compound & symmetry & system & expt. & method & remark & result \\
\hline
tetragonal Fe$_2$Ni$_9$As & P4/mmm & under an applied pressure of 2.5 GPa & - & optPBE-vdW & - & theoretical band gap 0.00 eV \\
C20F18N4 & P-1 & - & - & HSE06+D3(BJ) & - & theoretical smallest direct gap 2.956 eV \\
La2Lu2SiGeO & Cmcm & - & - & r²SCAN & - & energy of formation -1.54 eV per atom \\
ZrV2SeS5 & Cm & - & - & PBEsol+SOC & - & net moment 0.23 μB per atom \\
orthorhombic YCoAlGa & Cmc2$_1$ & - & - & PBEsol & - & bulk modulus 98 GPa \\
1T-PtS2 & P-3m1 & +3% biaxial strain in the (10-10) plane, other dimensions held & - & rVV10 & - & mean electron mass 0.28 electron masses \\
ReO3-type WO$_3$ & - & - & WO3 (P21/c): band gap 2.8 eV (n-type) & r2SCAN0 & - & theoretical band gap 2.64 eV \\
hexagonal SiO$_2$ & P6$_3$22 & - & - & LDA & doubtful & hole mass (harmonic mean over directions) 1.607 m_e \\
NiPtAgCuTi4 & Pmm2 & - & - & EAM (force field) & doubtful: it relaxed to a cell whose proportions differ from the given one's by over 8% & lowest optical phonon at the zone centre (negative if imaginary) 87.81 cm⁻¹ \\
HfZrIr6B & F-43m & +3% biaxial strain in the (001) plane, other dimensions held & - & r²SCAN & - & mean distance to the nearest neighbour 2.288 Å; shortest distance from Hf to its first shell of neighbours 2.896 Å; longest distance from Hf to its first shell of neighbours 2.939 Å \\
trigonal Al$_6$P$_2$AsSb$_3$ & P3m1 & - & - & r²SCAN & - & bulk modulus 67 GPa \\
hexagonal Ga$_2$InB$_3$N$_6$ & P$\bar{6}$2m & - & - & SCAN & doubtful & hole mass (harmonic mean over directions) 0.434 m_e \\
Hf4Ir2Co & R-3m & - & - & LDA & - & net moment 0.04 μB per atom \\
triclinic ordered MgSn$_{0.75}$Ge$_{0.25}$N$_2$ & P1 & - & - & r²SCAN & - & lattice constant a 5.394 Å; lattice constant b 5.811 Å; lattice constant c 6.814 Å; density 4.960 g/cm³; mean distance to the nearest neighbour 2.006 Å \\
Ba3Ni2O6 & I4/mmm & -2.4% biaxial strain in the (100) plane & - & r²SCAN & - & net moment 0.18 μB per atom \\
rhombohedral In$_2$Al$_5$P$_3$Bi$_4$ & R3m & - & - & LDA & doubtful: it includes the strain energy of another functional's geometry & energy of formation -0.05 eV per atom \\
rhombohedral Pd$_2$NiSi$_4$ & R$\bar{3}$m & - & - & SevenNet-l3i5 (machine-learned potential) & - & energy of formation -0.37 eV per atom \\
Hf4Pd2AgAu5 & I4mm & I4mm order with 10% unlike pairs & - & vdW-DF & - & density of states within about 0.4 eV of the Fermi level 0.368 states/eV per atom \\
monoclinic AgS$_2$O$_5$ & C2/c & - & - & LDA & doubtful: it includes the strain energy of another functional's geometry & energy of formation -1.11 eV per atom \\
monoclinic Sb$_2$AsTe & C2/m & 50% unlike-species pairs, P2/m ordering & - & HSE06 & - & theoretical band gap 0.00 eV \\
tetragonal ordered Sn$_{0.625}$Si$_{0.375}$ & P$\bar{4}$m2 & +2.25% [110]/[001] shear strain & - & r²SCAN & - & density of states within about 0.2 eV of the Fermi level 0.080 states/eV per atom; energy relative to the unstrained cell 1.809 meV/atom; shear stress 0.887 GPa \\
cubic UNi$_4$In & F$\bar{4}$3m & - & - & MGGAC & - & theoretical band gap 0.00 eV \\
Ca3GeSe4 & P4/mmm & on the lattice of Ca3SnSe4 & - & MACE-MPA-0 (machine-learned potential) & - & elastic constant C44 23.01 GPa; Poisson's ratio (Hill average) 0.217; longitudinal speed of sound in a polycrystal 4.552 km/s; transverse speed of sound in a polycrystal 2.736 km/s; elastic Debye temperature 300.2 K \\
monoclinic ordered InSe$_{1.25}$S$_{0.75}$ & Cm & 40% unlike-species pairs, Cm ordering & - & HSE06+D3 & - & volume 25.3 Å³ per atom \\